According to PBE0, a Ba–Ca defect pair (Ba_Hf–Ca_Hf) in monoclinic hafnium oxide (space group P2₁/c, No. 14) has a pairing energy for Ba_Hf⁻² + Ca_Hf⁻² ⇌ (Ba_Hf-Ca_Hf)⁻⁴ (isolated defects minus complex) of -0.53 eV.

At the DFT-r2SCAN level, a neutral vacancy on the Li sublattice in lithium tetracyanoborate (space group P4̄3m, No. 215) (Li-rich chemical potentials) shows a formation energy of the unrelaxed defect of 8.15 eV and a change in total magnetic moment of 1 μ_B.